Calculated properties

[GGA-PBEsol] Ta diffusion along the Σ5 (001) twist grain boundary in fcc Rh (remark: the same calculation in r2SCAN missed its lab check): energy penalty for substitutional occupancy by Ta relative to its most stable state there = 0.00 eV, energy of the Ta_Rh–V_Rh pair relative to the most stable Ta state there = 1.32 eV, Ta interstitial(cy) energy relative to the Ta ground-state configuration there = 1.72 eV
[GGA-PBEsol] Ta diffusion along the coincidence interface of Cu(111) with β-Si3N4(0001), matched at 9:1 surface cells, rotated by 0°, Si3N4 strained by -0.3% and -0.3% (remark: the same calculation in r2SCAN missed its lab check; an idealized interface): energy penalty for substitutional occupancy by Ta relative to its most stable state there = 0.07 eV, energy of the Ta_Cu–V_Cu pair relative to the most stable Ta state there = 0.00 eV, Ta interstitial(cy) energy relative to the Ta ground-state configuration there = 0.47 eV
[r²SCAN] Ta diffusion in bulk Mo (remark: this method missed its lab check): energy penalty for substitutional occupancy by Ta relative to its most stable state there = 0.00 eV, energy of the Ta_Mo–V_Mo pair relative to the most stable Ta state there = 3.06 eV